Simulation summary

Ru(CH2CHCHCH2)(CO)3 (g) + 11 O3 (g) = Ru (s) + 7 CO2 (g) + 3 H2 (g) + 11 O2 (g) | rev-vdW-DF2 (remark: this method missed its lab check, putting depositions too far uphill) | reaction energy (electronic) -37.49 eV | ΔG_rxn (200 °C, each gas at 1 bar) -43.37 eV | ΔG_rxn (300 °C, each gas at 1 bar) -44.53 eV | ΔG_rxn (400 °C, each gas at 1 bar) -45.68 eV